| crystal | symmetry | system | theory | remark | result |
|---|---|---|---|---|---|
| Mo (110), bare | - | MoOF4 adsorbed on a full inhibitor layer of butanethiol (bound by BuSH → C4H9S* + ½ H2; 5.9 per nm²), less one molecule per cell,, 1.54 nm² cell, gas at 10 Pa | transition-state theory on rev-vdW-DF2//r2SCAN+rVV10 | not checked against measurements; it binds more strongly between the inhibitors; the adsorbed precursor is ionized, so this holds only at about one per cell; with estimated vibrations | base-10 logarithm of the equilibrium fractional coverage of the intact adsorbate at 400 °C, without reactions -3.7 |
| Ru | P63/mmc | free-standing 2.99 nm thick (0001) film, 14 atomic layers, with 7.9 N atoms/nm² adsorbed in an ordered layer on the top face | PBEsol on rescaled r2SCAN geometries | - | DOS(EF) normalised by the number of atoms in the conductor 0.896 states/(eV atom) |
| free pair of neutral molybdenum and iridium atoms | - | lowest electronic state found, classical scattering by the repulsive part of the potential, by centre-of-mass energy | scalar-relativistic PBE0 | not checked against measurements | σMT(E = 100 eV) 4.81 Å²; σMT(E = 300 eV) 3.29 Å²; σMT(E = 1000 eV) 1.97 Å²; σMT(E = 3000 eV) 1.11 Å² |
| α-quartz SiO₂ | P3₂21 | carbon dopant on an oxygen site neighboring a fluorine interstitial defect (C_O–Fᵢ), charge +1, atom: Si with 3 O at 1.59 to 1.60 Å and 1 C at 1.91 Å, 1.9 Å from the defect | r²SCAN | - | net Bader charge on Si in the ground state 3.16 e; Δq_Bader(Si) relative to the pristine bulk -0.07 e |
| amorphous InGaZnO4 (cooled at 3 K/ps) | - | O atom (neighbours Ga at 1.81 Å (which has 4 O), Zn at 1.98 Å (4 O), In at 2.10 Å (5 O); 3.25 Å from the defect) at an O vacancy (charge +1; the missing O was bonded to 2 In and 1 Ga; nearest metals Ga at 1.7 Å, In at 1.9 Å, In at 2.4 Å, Zn at 3.2 Å and Zn at 3.3 Å) | LAK on r2SCAN geometries | a learned potential made the glass; this form is never the stable one in HSE06 | s-projected atomic spin population (PAW sphere) 0.005 electrons; p-orbital spin population in the atom's PAW sphere 0.059 electrons |
| surface reaction CH₂CCHCC_ads → CHCCHCC_ads + H_ads on RhAl(110), Al/Rh termination | - | - | RPBE//rev-vdW-DF2 | - | activation barrier relative to the adsorbed reactant 0.62 eV |
| a-HfO₂ (6.7 OH/nm²) | - | S atom (bonded to 2 H, and to Hf of the surface) of intact adsorbed H2S, coverage 0.84 per nm² | PBEsol ΔSCF on r2SCAN+rVV10 geometries | its lab check passed, but had no case like this; one small patch, and a learned potential made the glass | S 2p3/2 core ionization energy (relative to the vacuum level of the surface with no adsorbate, calibrated using one experimental peak) 168.66 eV |
| indium-doped bulk AlN in the graphite-like hexagonal phase (sheets held planar, 8.33% doping on a cation basis, dopants filling neighboring sheets one by one) | - | stress-free, Al44In4N48 cell | r2SCAN+rVV10 | - | Al effective coordination number 4.6; d_mean(Al), bond length 1.952 Å; In effective coordination number 4.7; d_mean(In), bond length 2.102 Å; N effective coordination number 4.5; d_mean(N), bond length 1.961 Å |
| a-In–Ga–Zn–O with cation ratio In:Ga:Zn = 2:2:1 | - | Ga atom (bonded to 4 O; 3.45 Å from the defect) at interstitial H (charge -1; as a hydroxyl; nearest metals Ga at 2.7 Å, In at 2.7 Å, In at 2.8 Å, In at 2.9 Å and In at 3.1 Å) | r²SCAN | not checked against measurements; a learned potential made the glass; metals trap two of the electrons, and in HSE06 such forms are almost never as stable as charge +1; without the cell's charged background, about 0.2 eV higher per unit of positive charge; with the core hole its sign may differ | initial-state contribution to the Ga 1s binding energy shift from the average over Ga atoms in the defect-free film -0.18 eV; defect-induced initial-state shift in the Ga 1s binding energy of the same atom -0.04 eV |
| SiI(a) → I(a) + Si(a) on the NiSi₂(111) surface terminated by Si | - | - | rev-vdW-DF2 | this method missed its lab check; the saddle is mainly another motion than the bond's breaking | activation barrier relative to the adsorbed reactant 0.31 eV |
| aqueous cleavage of the Ga-O bond of Ga(OH)2(H2O)-OSn(OH)3 (a cluster model of an oxide of In, Ga, Zn or Sn, such as IGZO or ITO) by water | - | 3 further explicit waters, in pure water, hydrolysis | B3LYP-D4/C-PCM | this method missed its lab check; the metal has fewer neighbors than in many solids, so may react far more easily than its film; the metal may hold too few waters; ωB97M-V's barriers on metals are below measured ones; forms with a further bridge, which can be much lower, were left out | increase in Gibbs energy at 25 °C across the pair of points setting the barrier in ωB97M-V 26.3 kJ/mol |
| a-In–Ga–Zn–O with cation ratio In:Ga:Zn = 1:1:4 | - | Zn atom (bonded to 4 O; 3.43 Å from the defect) at an O vacancy holding one H (charge +1; as H on metal; the missing O was bonded to 4 Zn; nearest metals Zn at 2.1 Å, Zn at 2.3 Å, Zn at 2.4 Å, Zn at 2.6 Å and Zn at 3.3 Å) | r²SCAN | such values missed their lab check; a learned potential made the glass; includes a lasting rearrangement of the glass; the sign means little, as η is near 1 | C_Q(⁶⁷Zn) 14.5 MHz; asymmetry parameter of the nuclear quadrupole interaction 0.94 |
| gas-phase negative ion formation via e⁻ + LaFCl₂ → LaCl₂ + F⁻ | - | - | PBE0-D3(BJ)//ωB97X-D3(BJ) | not checked against measurements | thermodynamic energy threshold E_thr at 0 K 3.40 eV |
| amorphous In-Zn oxide (In:Zn = 1:3) | - | O atom (bonded to 2 In and 2 Zn; 3.95 Å from the defect) at an O vacancy (charge +2; the missing O was bonded to 1 In and 3 Zn; nearest metals Zn at 2.0 Å, Zn at 2.3 Å, In at 2.6 Å, Zn at 2.7 Å and Zn at 3.3 Å) | HSE06 on r2SCAN geometries | such values missed their lab check; a learned potential made the glass; the sign means little, as η is near 1 | ¹⁷O QCC (C_Q) -2.68 MHz |
| an isolated pair of neutral Sn and Tl atoms | - | lowest electronic state found, spin-unrestricted | scalar-relativistic ωB97M-V | unlike r2SCAN's | Nα − Nβ at R = 0.6 Å 3 |
| Si dangling bond (three O back bonds) near the interface of SiO₂ with the polar faces of 4H-SiC | - | 4.6 Å into the amorphous SiO2 from interface 1, the Si face, (0001), of 4H-SiC against SiO2, total charge 0, reaction: Si• + HCl → Si-Cl + H | LC-ωPBE | one path at one site in one model; a higher saddle may be missing; not checked against measurements | ETS − E(DB⁰) − E(HCl, gas) 0.69 eV |
| self-trapped holes (a peroxide at charge +2) in amorphous In-Zn oxide (In:Zn = 2:1) | - | on atoms within a few Å of an O site at the top of the valence band, originally bonded to In at 2.02 Å, In at 2.03 Å, Zn at 2.34 Å | HSE | a learned potential made the glass; not checked against measurements, and a related check on crystals missed; one site in one model; includes a lasting rearrangement of the glass | transition level ε(2+/0) measured down from the CBM 1.07 eV; transition level ε(2+/0) measured from the VBM 0.77 eV |
| gas-phase dissociation WMe3⁻ → WMe2 + CH3⁻ | - | - | ωB97M-V//ωB97X-D3(BJ) | not checked against measurements; spin-contaminated | energy change on dissociation at 0 K 3.21 eV |
| amorphous Ga₂O₃ | - | O atom (bonded to 4 Ga; to 3 Ga without the defect; 3.49 Å from the defect) at an O vacancy holding one H (charge -1; as H on metal; the missing O was bonded to 3 Ga; nearest metals Ga at 1.3 Å, Ga at 1.6 Å, Ga at 2.6 Å, Ga at 3.5 Å and Ga at 3.5 Å) | r²SCAN | such values missed their lab check; a learned potential made the glass; metals trap two of the electrons, and in HSE06 such forms are almost never as stable as charge +1 | ¹⁷O QCC (C_Q) 2.61 MHz; asymmetry parameter of the nuclear quadrupole interaction 0.64 |
| reaction Ru(acac)2(CO)2* → Ru(CH3C(O)CC(CH3)O)(acac)(CO)2* + H* on Al-terminated RuAl(100) | - | acac: acetylacetonate | RPBE//rev-vdW-DF2 | - | activation barrier relative to the adsorbed reactant 0.99 eV; apparent activation energy relative to the gas-phase reactant -0.55 eV |
| the gas-phase dissociative electron attachment e⁻ + AlH2(NCO) → AlH(NCO) + H⁻ | - | - | r2SCAN-D4//ωB97X-D3(BJ) | not checked against measurements | thermodynamic energy threshold E_thr at 0 K 2.73 eV |
| Si(110) with adsorbed H covering the rest of the surface | - | band of the antisymmetric Si-H stretch of SiH3 bonded to Si (one mode per cell) at the reacting site after the step Si2H6(g) → Si2H5* + H* (at two bonded surface atoms (bare Ge and bare Ge)), 1.3 nm² cell | GGA-PBEsol | not checked against measurements; the product may have lower forms | out-of-plane IR intensity per cell 0.5 km/mol |
| unsupported 6-cation-layer HfO₂ (101) slab cleaved from the tetragonal P42/nmc phase | - | indexed on a 3.6 × 3.6 × 5.2 Å cell, bare, doped with 1 Zr for Hf per 45 Å² cell, dopants in the second cation layer | PBEsol on r2SCAN+rVV10 geometries | the same calculation in r2SCAN+rVV10 missed its lab check; the doped film is only metastable; the doped film is only metastable with the dopants in the middle | segregation energy from the film's middle (negative if favorable) 0.007 eV per Zr |
| the gas-phase reaction HfI4 + H2O → HfI3(OH) + HI | - | - | transition-state theory on r2SCAN-D4//PBE0-D3(BJ) | not checked against measurements; the barrier from the reactants' complex may be much higher | log10 of the rate per molecule in s⁻¹ at a co-reactant partial pressure of 100 Pa and 200 °C 2.0; log10 of the rate per molecule in s⁻¹ at a co-reactant partial pressure of 100 Pa and 300 °C 2.3; log10 of the rate per molecule in s⁻¹ at a co-reactant partial pressure of 100 Pa and 400 °C 2.5 |
| Os | P63/mmc | Si on Os's site at the I2 stacking fault on (0001) | r²SCAN | not checked against measurements; the reference site may not be converged | segregation energy at the site closest to the fault plane (negative = bound) -0.442 eV |
| reaction GeCl(NH₂)(g) + e⁻ → GeCl(g) + NH₂⁺(g) + 2e⁻ | - | - | PBE0-D3(BJ)//ωB97X-D3(BJ) | not checked against measurements | thermodynamic energy threshold E_thr at 0 K 14.77 eV |
| one Ni atom on free-standing monolayer h-BN with a six-atom hole (one ring) | - | where it lands, in a periodic sheet of 66 atoms | HSE06+rVV10 on r2SCAN+rVV10 geometries | - | highest occupied eigenvalue aligned to the electrostatic vacuum potential on the atom's side -5.32 eV; lowest unoccupied eigenvalue aligned to the electrostatic vacuum potential on the atom's side -2.83 eV |
| W (110), bare | - | reaction PhPO3H2 → C6H6O3P* + H* (by O-H scission; PhPO3H2 = phenylphosphonic acid), 1.13 nm² cell | rev-vdW-DF2//r2SCAN+rVV10 | r2SCAN+rVV10 missed its lab check on barriers | ETS − EIS, with the adsorbed state as initial state (IS) 0.10 eV; transition-state energy relative to the separated reactants -3.76 eV |
| oxidative addition reaction [Rh(acac)] + CH₄ → [RhH(acac)(CH₃)] in the gas phase | - | acac: acetylacetonate | PW6B95-D3(BJ)//ωB97X-D3(BJ) | the same calculation in ωB97M-V missed its lab check on activation energies; a ground state's spin is unsure | ΔH‡(298 K) relative to separated reactants on the triplet surface 27.5 kJ/mol |
| the gas-phase dissociation InH(NH2)2⁻ → In(NH2)2 + H⁻ | - | - | ωB97M-V//ωB97X-D3(BJ) | not checked against measurements | energy change on dissociation at 0 K 2.60 eV |
| amorphous In₂O₃ | - | O atom (bonded to 4 In; 2.75 Å from the defect) at an O vacancy holding two H (charge 0; as two H on metals; the missing O was bonded to 4 In; nearest metals In at 2.1 Å, In at 2.4 Å, In at 2.7 Å, In at 2.8 Å and In at 3.5 Å) | LAK on r2SCAN geometries | such values missed their lab check; a learned potential made the glass; includes a lasting rearrangement of the glass | ¹⁷O QCC (C_Q) 3.57 MHz |
| gas-phase fragmentation of GeF(NH₂)₂⁺ to F⁺ and neutral Ge(NH₂)₂ | - | - | ωB97M-V//ωB97X-D3(BJ) | not checked against measurements | energy change on dissociation at 0 K 13.56 eV |